DFT results

Task: estimate the r2SCAN meta-GGA result for Ag4Pb2SiGeS8 [C2] (remark: doubtful: it includes the strain energy of another functional's geometry).
Answer: E_form -0.3 eV per atom

Q: What does PBE+D3(BJ) give for a nanosheet of W3S4Se2 [Cm] (number of layers: 1)?
A: The E_form is -0.7 eV per atom.

Q: What does MACE-MPA-0+D3(BJ) (machine-learned potential) give for GaInN2 [Pmc2_1]?
A: The E_form is -0.3 eV per atom.

Task: estimate the DFT (PBE) result for WK2Br3Cl3 [Fmm2].
Answer: E_form -1.2 eV per atom

Q: What does r2SCAN+D3(BJ) give for a nanosheet of Ga3In3S2Se4 [Cm] (number of layers: 1)?
A: The E_form is -0.6 eV per atom.

Task: estimate the DFT-LDA result for fluorite-type CuAl2 [Fm-3m] (remark: doubtful: it includes the strain energy of another functional's geometry).
Answer: E_form -0.2 eV per atom
As measured, CuAl2 (θ, I4/mcm) has a formation enthalpy of -40.2 kJ/mol.

Task: estimate the PET-OMAD-S (machine-learned potential) result for LuLaB12 [Fm-3m].
Answer: E_form -0.3 eV per atom

Task: estimate the SevenNet-l3i5 (machine-learned potential) result for PbSn3S4 [Pm-3m].
Answer: E_form -0.4 eV per atom

Q: What does r2SCAN meta-GGA give for Ni2YGe2 [I4/mmm]?
A: The E_form is -0.7 eV per atom.

Task: estimate the r2SCAN meta-GGA result for Ga3In2AlP6 [Cm].
Answer: E_form -0.3 eV per atom

Q: What does PBE+D3(BJ) give for a sheet of Sb2SeTe2 [R3m] (1 layer)?
A: The E_form is -0.1 eV per atom.

Q: What does DFT-LDA give for MnFeNi2Pt4 [I4/mmm] (remark: doubtful: it includes the strain energy of another functional's geometry)?
A: The E_form is -0.2 eV per atom.

Task: estimate the DFT (PBE) result for ScAl3O6 [R3] (remark: doubtful: it includes the strain energy of another functional's geometry).
Answer: E_form -3.0 eV per atom

Task: estimate the vdW-DF-cx result for Al2CuS4 [R3m].
Answer: E_form -0.9 eV per atom

Q: What does MACE-MPA-0 (machine-learned potential) give for Zr2CaBaO6 [Imm2]?
A: The E_form is -3.4 eV per atom.

Q: What does DFT (PBEsol) give for PtMn3 [P6_3/mmc]?
A: The E_form is -0.2 eV per atom.